Formula & Case & Functional & Remark & Principal ¹¹B hyperfine value (smallest in size) [MHz] & Principal ¹¹B hyperfine value (middle in size) [MHz] & Principal ¹¹B hyperfine value (largest in size) [MHz] & Core-polarization part of the isotropic ¹¹B hyperfine coupling [MHz] \\
\hline
hexagonal BN & H at an interstitial site adjacent to O incorporated on the N sublattice, at the measured lattice, charge +1, spin 1/2, about Cs symmetry, nucleus: B with 3 N at 1.44 to 1.46 Å, 2.35 Å from the atom with the most spin, mean of 2 alike & DFT-HSE06 & in a test radical the isotropic part was over 25% off the all-electron value & -1.31 & -4.04 & -5.68 & -0.18 \\